monoclinic CuAg2RuO4 (P2/m) was studied in r2SCAN, where its magnetic moment equals 0.25 μB per atom.
tetragonal Ni12Pt3Fe (P4/mmm) (at 4 GPa) was studied in MACE-MPA-0 (machine-learned potential), where its volume equals 11.8 Å³ per atom.
orthorhombic Al3InN2P2 (Cmm2) was studied in LDA, where its density of states within about 0.2 eV of the Fermi level equals 0.105 states/eV per atom.
Within TM, trigonal In2Ag2MgSr (P-3m1) (-0.5% biaxial strain in the (0001) plane) is found to have a computed band gap of 0.00 eV.